Ti3TaFe2NiIrAs4 (space group P222_1, #17)
functional: r2SCAN with the gap of HSE06, with independent particles
365 nm k value of the film: 2.72
n (film, λ = 365 nm): 3.99

InGaAl2Bi3As (space group Pmm2)
functional: r2SCAN, with independent particles
365 nm k value of the film: 2.52
n (film, λ = 365 nm): 3.92

Rh2WO6 (space group Pbcn, #60)
functional: r2SCAN+U with the gap of HSE06, with independent particles
365 nm k value of the film: 1.70
n (film, λ = 365 nm): 3.25

IrV7O16 (space group Cmmm, #65)
functional: r2SCAN+U, with independent particles
365 nm k value of the film: 1.24
n (film, λ = 365 nm): 3.07

TaW2GeSi5 (space group C2, #5)
functional: r2SCAN, with independent particles
365 nm k value of the film: 2.43
n (film, λ = 365 nm): 4.02

Y6TaO12 (space group R-3, #148)
functional: r2SCAN, with independent particles
365 nm k value of the film: 0.01
n (film, λ = 365 nm): 2.00

RuGaAl (space group P4/mmm)
functional: r2SCAN, with independent particles
365 nm k value of the film: 2.71
n (film, λ = 365 nm): 3.75

Ca4Sc2Pb2CO (space group P4/mmm, #123)
functional: r2SCAN, with independent particles
365 nm k value of the film: 2.46
n (film, λ = 365 nm): 2.80

Ca3Mg2Al4Si4P2 (space group C2/m)
functional: r2SCAN, with independent particles
365 nm k value of the film: 2.68
n (film, λ = 365 nm): 3.71

Gd2BiO2 (space group I4/mmm, #139)
functional: r2SCAN, with independent particles
365 nm k value of the film: 1.06
n (film, λ = 365 nm): 2.77

ScGe2SbSe5 (space group P3m1)
functional: r2SCAN+rVV10 with the gap of HSE06, with independent particles
365 nm k value of the film: 3.78
n (film, λ = 365 nm): 2.98

Sc2SnSe4 (space group R-3m, #166)
functional: r2SCAN+rVV10 with the gap of HSE06, with independent particles
365 nm k value of the film: 2.57
n (film, λ = 365 nm): 4.09